Calculations on Sc2MgFeC (space group P4/mmm) with r²SCAN with spin–orbit coupling yield an orbital contribution to the Fe magnetic moment with spins oriented along the c axis of 0.054 μ_B and a Fe orbital moment for magnetization along the a axis of 0.026 μ_B.
Calculations on ordered Sc2Ge0.5Si0.5N (space group P-6m2) with r2SCAN yield a visible light transmittance of a 10 nm film of 28 %.
Calculations on Fe3Pt5 (space group Cmmm) with r²SCAN with spin–orbit coupling yield an anisotropy constant K of 1.06 MJ/m³ and a MAE of 0.25 meV per magnetic atom.
Calculations on Na2S2O8 (sodium persulfate) (space group P-1) (at 300 kelvin) with r2SCAN yield a lattice thermal conductivity (kL) of 1.4 W m⁻¹ K⁻¹, a lattice contribution to thermal conductivity in the isotopically pure limit of 1.5 W m⁻¹ K⁻¹, a phonon thermal conductivity κph in grains of size 100 nm of 1.3 W m⁻¹ K⁻¹, a lattice component of thermal diffusivity of 0.66 mm²/s and a heat-capacity-weighted anharmonic phonon linewidth as a percentage of frequency of 4.7.
With r²SCAN with HSE06 band edges, we obtain for an O self-interstitial in Sc4In2O9 (space group P-3c1) an E(+2/+1) - E_VBM of 0.41 eV.
Calculations on CuAuF6 (space group R-3) (at 300 kelvin) with r2SCAN yield a cubic anharmonicity of the forces at classical thermal amplitudes as a percentage of the harmonic term of 22, a four-phonon scattering as a percentage of all scattering of heat-carrying phonons of 7 and a coherence contribution to lattice thermal conductivity in percent of 6.
Calculations on CuAlGeSe4 (space group I-4) with r2SCAN yield a m_pol (holes) of 0.87 m0.
With r²SCAN+U shifted to the HSE06 gap, we obtain for monoclinic double perovskite La2CoFeO6 a lowest photon energy with direct absorption coefficient α_dir ≥ 1 μm⁻¹ of 3.54 eV, a calculated absorption onset relative to the band gap of 0.61 eV, a lowest photon energy with direct absorption coefficient α_dir ≥ 10 μm⁻¹ of 3.80 eV, a direct-transition absorption coefficient α(589 nm) of 0.00 per μm and a maximum theoretical PV efficiency for a 0.5-micrometer-thick absorber (direct absorption only) of 1.0 %.
With r²SCAN with spin–orbit coupling, we obtain for InSbTe2 (space group R3m) (remark: The undoped crystal's own electrons and holes change the coefficient by 10 μV/K or more up to 10²⁰ per cm³ at 300 K, up to 10²⁰ at 600 K and up to 10²⁰ at 900 K, and the second set's often at heavier doping and lower temperature too. Those values hang on the overlap, and on giving electrons and holes the same relaxation time. r2SCAN can close a real gap. HSE06 gives these bands no gap) an intrinsic Seebeck coefficient at 900 K with DOS scattering of -1 μV K⁻¹.
Calculations on W substituting for Ta in monoclinic lanthanum tantalate (at the chemical potential limit most favorable to the defect) with r²SCAN with HSE06 band edges yield a formation energy ΔEf with the Fermi level at the center of the bandgap of -0.84 eV.
Calculations on La2Pd4Pt2Ge (space group I4/mmm) with r2SCAN yield an electric field gradient Vzz at Pt of -18.7 ×10²¹ V/m² and an electric field gradient asymmetry η at the platinum nucleus of 0.00.
With HSE06 with spin–orbit coupling, we obtain for p-type carriers in SrZnOSe (space group P63mc) a thermopower at 900 K for a doping level of 1e+18 cm⁻³ of 648 μV K⁻¹, a thermopower at 900 K for a doping level of 1e+19 cm⁻³ of 450 μV K⁻¹, a thermopower at 900 K for a doping level of 1e+20 cm⁻³ of 264 μV K⁻¹ and a thermopower at 900 K for a doping level of 1e+21 cm⁻³ of 119 μV K⁻¹.